| Crystal | System | Method | Remark | sum of the two in-plane components of the infrared intensity per cell [km/mol] |
|---|---|---|---|---|
| α-cristobalite SiO2(101) with 4.9 single silanols per nm² | band of the Si-O stretch of OH bonded to Hf and Si (one mode per cell) at the reacting site after the step Hf-O-H* + SiH3(NiPr2) → Hf-O-SiH3* + HNiPr2 (earlier: HfCl4 binds at O-H and loses Cl as HCl, then H2O replaces the grafted group's Cl with OH, releasing HCl (three times)), 1.6 nm² cell | PBEsol | not checked against measurements; the product may have lower forms; rough, from few k-points | 260 |